{"formula": "IrAl", "sg": "Pm-3m", "case": "chlorine diffusing interstitially, Cl2 pressure of 1 bar, dilute limit assumed, compound phases excluded", "xc": "PBEsol + harmonic transition-state theory on rescaled r2SCAN geometries and vibrations", "remark": "not checked against measurements; the real crystal is probably full of vacancies, unlike this ideal one; the small cell strains the interstitial, raising its energy; the small cell strains the saddle, raising its energy", "common logarithm of the permeability coefficient in atoms per metre per second at 100 °C": -96.2, "common logarithm of the permeability coefficient in atoms per metre per second at 400 °C": -45.4, "common logarithm of the permeability coefficient in atoms per metre per second at 800 °C": -21.9}
{"formula": "the gas-phase reaction Ti(NHEt)(NMe2)3 → TiH(NMe2)3 + HN=CHMe", "xc": "ωB97M(2)//PBE0-D3(BJ)", "remark": "not checked against measurements; the saddle lies below the separated products", "HTS − H_reactants at 298 K, single step [kJ mol⁻¹]": 175.3}
{"formula": "cleavage of the Ge–Si bond by aqueous OH⁻ in the Ge(GeH3)2(OH)-SiH3 cluster model of SiGe", "case": "3 added explicit waters, c(etchant) = 1 mol/L, along the associative path", "xc": "ωB97M-V/SMD//B3LYP-D4", "remark": "this method missed its lab check; ωB97M-V's barriers for Ge and SiGe are far above those from measured etch rates", "maximum Gibbs energy rise from the reactants or any minimum to a later transition state at 25 °C [kJ mol⁻¹]": 87.9, "log10 of the Eyring rate constant per bond (s⁻¹) at 25 °C and 1 M etchant": -2.6, "base-10 logarithm of the second-order rate constant per bond in L/(mol·s) from the Eyring equation at 25 °C and infinite dilution": -2.6}
{"formula": "amorphous multicomponent oxide with In, Ga and Zn cations in a mole ratio of 2:1:2", "case": "O atom (bonded to 1 In and 3 Zn at 1.90 to 2.52 Å), sample 4, generated by quenching, no defect introduced", "xc": "r2SCAN with semicore states", "remark": "such values missed their lab check; a learned potential made the glass", "¹⁷O NMR quadrupolar coupling parameter C_Q [MHz]": -2.78}
{"formula": "uncharged aqueous species [WOF2(OH)(H2O)2]", "case": "distorted octahedron, spin multiplicity 2", "xc": "ωB97M-V/SMD//B3LYP-D4 with no outer waters", "integrated spin density on W": 0.94}
{"formula": "C atom in an interstitial site at the Σ5 (210) symmetric tilt grain boundary with tilt axis [001] in fluorite NiSi2", "case": "1.30 nm² per solute atom", "xc": "RPBE", "remark": "not checked against measurements", "segregation energy at the most stable site, relative to an interstitial site in bulk NiSi2 (negative = favourable) [eV]": -2.45}
{"formula": "gaseous NiO", "case": "name: nickel monoxide", "xc": "r2SCAN-D4//ωB97X-D3(BJ)", "remark": "the singlet is spin-contaminated, so the true gap is probably about twice this", "Eel(S = 0) − Eel(S = 1) [eV]": 0.51}
{"formula": "gaseous Fe(C2H4)(CO)3⁺", "case": "quartet, cation of: tricarbonyl(ethylene)iron", "xc": "PBE0-D3(BJ)//ωB97X-D3(BJ)", "remark": "a ground state's spin is unsure", "electronic spin-state splitting E_doublet − E_quartet [eV]": 0.06}
{"formula": "wurtzite AlN with B on 8.33% of the cation sites, with the dopants filling whole columns along c", "case": "stress-free, Al44B4N48 cell, uniform polarization reversal through the layered hexagonal structure", "xc": "r2SCAN+rVV10", "V/N_cation at the transition state [Å^3]": 18.82, "c/a (TS)": 1.304, "computed bandgap energy (at the transition state) [eV]": 3.4}
{"formula": "one Ag atom on free-standing monolayer h-BN with a divacancy", "case": "where it lands", "xc": "r2SCAN+rVV10", "remark": "this method missed its lab check", "distance from the sheet's mid-plane [angstrom]": 0.58}
{"formula": "amorphous Al2O3 surface with an OH density of 7.2 nm⁻²", "case": "reaction [C6H5S]* + MoO2Cl2 → Cl* + [C6H5S]MoO2Cl at a full inhibitor layer of benzenethiol (bound by PhSH + OH* → C6H5S* + H2O; 2.7 per nm²), less one molecule per cell,, supercell area 1.11 nm², p_gas = 10 Pa", "xc": "transition-state theory on ωB97M-V//r2SCAN+rVV10", "remark": "not checked against measurements; one patch of a glass that a learned potential made; the slab has a lower form; with estimated vibrations", "activation energy from the local Arrhenius slope for gaseous product desorption at 400 °C [eV]": 0.75, "log10 of the first-order rate constant for desorption of the gaseous product in s⁻¹ at 400 °C": 12.7}
{"formula": "oxygen vacancy in amorphous mixed In–Zn oxide, metal ratio In:Zn = 2:1", "case": "model 1 (168 atoms/cell)", "xc": "HSE06 (relaxed in HSE06)", "remark": "a learned potential made the glass; not checked against measurements; the RPA puts such levels lower in energy", "depth of the thermodynamic transition level ε(+2/0) below the CBM, using the most stable site for each charge [eV]": -0.36}
{"formula": "reaction Ru(dmbd)(CO)3* → Ru(CH3C(CH)C(CH2)CH3)(CO)3* + H* on Ru(0001) precovered with 5.0 O per nm²", "case": "1.59 nm² cell, dmbd: 2,3-dimethylbutadiene", "xc": "optB88-vdW//rev-vdW-DF2", "remark": "the same calculation in rev-vdW-DF2 missed its lab check on clean surfaces' barriers", "activation barrier relative to the adsorbed reactant [eV]": 0.98, "transition-state energy relative to the gas-phase reactant [eV]": -1.78}
{"formula": "gas-phase dissociative ionization e⁻ + Zn(dmae)2 → Zn(dmae) + dmae⁺ (rearranged) + 2 e⁻", "case": "dmae: 2-dimethylaminoethoxo", "xc": "PBE0-D3(BJ)//ωB97X-D3(BJ)", "remark": "not checked against measurements", "0 K thermochemical threshold energy [eV]": 9.03}
{"formula": "gas-phase reaction PBr → P + Br", "xc": "ωB97M-V//PBE0-D3(BJ)", "bond dissociation enthalpy at 298 K [kJ mol⁻¹]": 267.4, "reaction free energy at 298 K and 1 bar [kJ mol⁻¹]": 241, "reaction free energy at 500 K and 1 bar [kJ mol⁻¹]": 222, "reaction free energy at 700 K and 1 bar [kJ mol⁻¹]": 203}
{"formula": "wurtzite GaN", "sg": "P63mc", "case": "interstitial Pt, net spin 1 μB at charge +1 and 0 μB at charge 0", "xc": "HSE06 hybrid DFT", "remark": "such values missed their lab check", "energy released on relaxing charge state +1 from the equilibrium geometry of charge state 0 to its own [eV]": 0.57, "S (q = +1, from the q = 0 geometry)": 19, "effective harmonic phonon energy of the q = +1 potential energy curve in the +1/0 configuration coordinate diagram [meV]": 24, "energy released on relaxing charge state 0 from the equilibrium geometry of charge state +1 to its own [eV]": 0.68, "S (q = 0, from the q = +1 geometry)": 20, "effective harmonic phonon energy of the q = 0 potential energy curve in the +1/0 configuration coordinate diagram [meV]": 30}
{"formula": "In3AlAs4", "sg": "P-43m", "case": "point defect B(As), ordered phase of the alloy", "xc": "HSE06 hybrid DFT", "remark": "spin-orbit coupling matters here, and is left out", "(2−/1−) thermodynamic transition level above the valence band edge [eV]": 0.43, "(2−/1−) thermodynamic transition level below the conduction band edge [eV]": 0.60}
{"formula": "low-density a-InGaZnO4 (ρ = 5.24 g/cm³)", "case": "Ga atom (with a share of the trapped electrons; neighbours O at 1.87, 1.91 and 1.96 Å; nearest metal Zn at 2.45 Å; 3.39 Å from the defect) at an O vacancy (charge 0; the missing O was bonded to 2 In and 1 Ga; nearest metals In at 2.4 Å, In at 2.5 Å, Ga at 3.1 Å, Ga at 3.4 Å and In at 3.5 Å)", "xc": "LAK on r2SCAN geometries", "remark": "such values missed their lab check; a learned potential made the glass", "⁷¹Ga quadrupolar coupling constant C_Q [MHz]": -24.9, "EFG asymmetry parameter η": 0.70}
{"formula": "polar Pca2₁ phase of ZrO2 with 9.38 cat.% Mg and compensating vacancies on 4.69% of O sites", "case": "fully relaxed, one Zr29Mg3O61 special quasirandom structure (SQS), single-domain, x_1 along the long axis and x_3 along P, with P referenced to fluorite", "xc": "DFT (PBEsol)", "remark": "not checked against measurements; a more distorted form of the stress-free polar phase is lower", "elastic stiffness constant C11 [GPa]": 296, "elastic stiffness constant C22 [GPa]": 353, "elastic stiffness constant C33 [GPa]": 341, "elastic stiffness constant C23 [GPa]": 118, "elastic stiffness constant C13 [GPa]": 89, "elastic stiffness constant C12 [GPa]": 121}
{"formula": "*HCN → *CN + *H over Co(0001)", "xc": "optB88-vdW//rev-vdW-DF2", "remark": "the same calculation in rev-vdW-DF2 missed its lab check", "activation barrier relative to the adsorbed reactant [eV]": 0.94, "transition-state energy relative to the gas-phase reactant [eV]": -0.81}
{"formula": "single gas-phase pair of neutral S and Co atoms", "case": "lowest electronic state obtained, classical binary collision, repulsive part of the potential only, energy in the centre-of-mass frame", "xc": "scalar-relativistic PBE0", "remark": "not checked against measurements", "σMT(E = 100 eV) [Å²]": 2.85, "σMT(E = 300 eV) [Å²]": 1.76, "σMT(E = 1000 eV) [Å²]": 0.908, "σMT(E = 3000 eV) [Å²]": 0.426}
{"formula": "gaseous HfCl4(NCMe)", "case": "name: (acetonitrile)tetrachlorohafnium", "xc": "PBE0-D3(BJ)//ωB97X-D3(BJ)", "remark": "not checked against measurements", "vertical ionisation energy (VIE) [eV]": 10.31, "IP_ad [eV]": 9.44, "EA_vert [eV]": 0.44, "EA (adiabatic) [eV]": 1.36, "negative-ion vertical detachment energy [eV]": 3.00}
{"formula": "amorphous HfO2 surface with an OH density of 6.7 nm⁻²", "case": "reaction O-[C3H7Cl2Si]* + HfCp(NMe2)3 → O-Hf(C5H5)(NMe2)2* + [C3H7Cl2Si]NMe2* (HfCp(NMe2)3 = (cyclopentadienyl)tris(dimethylamido)hafnium) at a full inhibitor layer of trichloro(propyl)silane (bound by Si(nPr)Cl3 + H* → SiC3H7Cl2* + HCl; 2.5 per nm²), less one molecule per cell,, supercell area 1.19 nm², p_gas = 10 Pa", "xc": "transition-state theory on optB88-vdW//r2SCAN+rVV10", "remark": "not checked against measurements; one patch of a glass that a learned potential made; other bonds change too; with estimated vibrations", "log10 of the net rate per site in s⁻¹ at 150 °C, ignoring competing reactions": -18.7, "log10 of the net rate per site in s⁻¹ at 250 °C, ignoring competing reactions": -16.0, "log10 of the net rate per site in s⁻¹ at 350 °C, ignoring competing reactions": -14.5}
{"formula": "zinc blende AlN doped with 50% Sc on the cation sites", "case": "fully relaxed, single Al24Sc24N48 SQS", "xc": "r2SCAN meta-GGA", "remark": "not checked against measurements", "energy above the wurtzite phase [meV per formula unit]": 164.0}